SrPbW2O8 in I-4
functional: r2SCAN
net moment: 0.00 μB per atom

Pd3Cu4 intermetallic in R-3m
functional: r2SCAN
net moment: 0.00 μB per atom

cubic nickel diphosphide in Pa-3
functional: LDA
net moment: 0.00 μB per atom

MoO(OH) in Pnma
functional: r2SCAN+U
net moment: 0.00 μB per atom